{"compound": "La2MnTiO6", "space_group": "P21/c", "method": "r²SCAN+U", "largest atomic magnetic moment [Bohr magnetons]": 4.18, "μ_0M_s [T]": 0.00, "ferromagnetic stabilization energy relative to the lowest competing magnetic order [meV per magnetic atom]": -3}